compound & system & theory & remark & C_Q (e²qQ/h) of ¹⁷O [MHz] \\
\hline
amorphous InGaZnO4 of low density (5.53 g/cm³) & O atom (bonded to 2 In and 2 Zn at 2.00 to 2.21 Å), defect-free, quenched sample 6 & HSE06 on r²SCAN geometries & such values missed their lab check; a learned potential made the glass & 2.32 \\